Simulation summary

| Compound | Symmetry | Case | Functional | Remark | Result |
|---|---|---|---|---|---|
| gaseous CoOBr2 | - | name: dibromooxocobalt | binary-encounter-Bethe (BEB) theory on G0W0 levels//ωB97X-D3(BJ) | not checked against measurements | total cross section for ionization by electron impact at 100 eV 12.1 Å²; total cross section for ionization by electron impact at 200 eV 10.0 Å²; total cross section for ionization by electron impact at 500 eV 6.20 Å²; total cross section for ionization by electron impact at 1000 eV 3.85 Å² |
| polar orthorhombic HfO2 | #29 | Si-on-Hf substitution complexed with an O monovacancy, charge -1, spin 1/2, on the O site with 3 Hf at a mean 2.10 Å, about C1 symmetry, nucleus: O with 3 Hf at 2.08 to 2.12 Å, 2.73 Å from the atom with the most spin | HSE06 | the electron may be partly the host's own | oxygen-17 hyperfine interaction tensor eigenvalue closest to zero -25.6 MHz; ¹⁷O A-tensor eigenvalue of intermediate magnitude -25.7 MHz; oxygen-17 hyperfine interaction tensor eigenvalue farthest from zero -36.2 MHz; core-polarisation term of the isotropic ¹⁷O HFCC 2.31 MHz |
| pristine Ti(0001) | - | ordered monolayer of the amine C18H39N (R-NH2 → RNH2*, R = octadecyl), Γ = 5.39 molecules nm⁻², 2/cell | rev-vdW-DF2 | r2SCAN+rVV10's magnetism here may be an artefact; without spin, though the layer may be magnetic | gauche defect count of the molecular tails 0 per cell; average number of bonds between adsorbate and surface, Nb 1 per molecule; average length of the bonds between the molecule's nitrogen and surface titanium 2.25 Å |
| decomposition Al(C2H5)Cl2* → AlCl2* + C2H5* on CuAl(001) in its η2 phase (Al/Cu-terminated, axes b < c < a) | - | - | optB88-vdW//rev-vdW-DF2 | this method puts whole depositions too far uphill | reaction energy for separately adsorbed reactants and products 0.22 eV |
| N vacancy near the interface of SiO2 on Si3N4 (model 2) | - | interface 2, depth 6.3 Å into a-Si3N4, 3 silicon neighbors | HISS | one site in one model; shallow levels aren't counted; its rebonding leaves an atom further out short of a bond; the defect moves or rebonds away from this site | stable defect charge at EF − EV = 0, with EV that of a-Si3N4 3 e; stable charge state with the Fermi level at the conduction band minimum of a-Si3N4 -3 e |
| Ir_i in amorphous La2Si2O7 | - | electron chemical potential at midgap | r2SCAN | not checked against measurements; a learned potential made the glass | most stable charge state 1 e |
| aqueous oxidation of the Si-Sb bond of Si(OH)3-SbH2 (a cluster model of antimony-doped silicon) by H2O2 | - | 3 addl. explicit H2O, 1 M etchant, alt. path (not lowest found), stepwise oxidation | ωB97M-V/C-PCM//B3LYP-D4 | this method missed its lab check; rough, as a constrained structure stands in for a saddle; probably too high, as this functional overestimates saddles with a long O-O bond | Gibbs free energy barrier at 25 °C (largest rise from the reactants or any preceding minimum) 119.7 kJ/mol |
| diffusion of the pair of substitutional P and a vacancy on Ti sites along the (113) twin boundary in C54 TiSi2 | - | a shortest, c longest | PBEsol | not checked against measurements; a path might leave an antisite behind; may depend on the cell's width; a lower path may exist | migration energy barrier for the in-plane direction perpendicular to [1-10] 4.90 eV |